DFT results

* Na4Li2MnCl8 in I4/mmm: HSEsol total spin magnetic moment of the cell 10 μB, maximum spin magnetic moment on a single atom 4.499 μB
* Zr2Au in I4/mmm: MACE-MPA-0 (machine-learned potential) E$_{form}$ -0.42 eV per atom
* GaAlO3 in R-3, (0001) surface, 8.8 Å film: PBEsol surface energy γ 1.12 J/m²
* monoclinic Cd$_{2}$Zn$_{4}$S$_{3}$TeSe$_{2}$ in Cm: PBE E$_{mix}$ (ref. Cd$_{2}$Zn$_{4}$S$_{3}$Te$_{3}$ and Cd$_{2}$Zn$_{4}$S$_{3}$Se$_{3}$, both Cm) 15.10 meV/atom
* (010) monoclinic CdTaVO$_{6}$ surface in Cm, slab thickness = 3.7 Å: PBEsol conduction band minimum below the vacuum level 4.86 eV
* Cd2Mg3ZnO6 in P1: MACE-MPA-0 (machine-learned potential) shear modulus (VRH average) 31.31 GPa, E$_{VRH}$ 84.64 GPa, highest phonon frequency at q = 0 for the cell used in the calculation 520.9 cm⁻¹, E$_{mix}$ (ref. CdZn$_{2}$O$_{3}$ and CdMg$_{2}$O$_{3}$, both R3) -2.862 meV/atom, ν$_{H}$ 0.352, polycrystalline P-wave velocity 5.433 km s⁻¹
* K2CaC2O6 in C2/m, neutral K vacancy, 33-atom cell: LDA (remark: doubtful: the moment doesn't fit the electron count, so bands are partly filled on this k-mesh) total spin magnetic moment of the cell 0.778 μB, maximum spin magnetic moment on a single atom 0.076 μB
* (010) monoclinic In$_{3}$Al$_{2}$As$_{4}$Sb surface in Cm, slab thickness = 4.3 Å: HSE06+D3(BJ) calculated VBM–CBM gap 2.25 eV
* hexagonal CrMo$_{3}$C$_{2}$N$_{2}$ in P-6m2, neutral C vacancy (V$_\text{C}$), supercell of 32 atoms: PBEsol density of states within about 0.4 eV of the Fermi energy 0.464 states/eV per atom
* hexagonal ordered W$_{0.25}$Mo$_{0.75}$N in P-6m2, neutral B at an interstitial site (B$_\text{i}$), 32-atom host supercell, chemical potentials taken from the elemental phases: vdW-DF (remark: doubtful: it includes the strain energy of another functional's geometry) formation enthalpy 5.94 eV
* orthorhombic ordered Sn$_{0.5}$Ge$_{0.5}$Se in Pmc2$_{1}$, two-dimensional crystal, layer count 3: GLLB-SC calculated VBM–CBM gap 1.02 eV
* 4H-SnS$_{2}$, two-dimensional crystal, 1L: HSE06 conduction band minimum below the vacuum level 4.92 eV [experiment: SnS2 (P-3m1): electron affinity 4.16 eV (single crystal, 300 K, slight surface contamination, possible band bending, XPS and IPES)]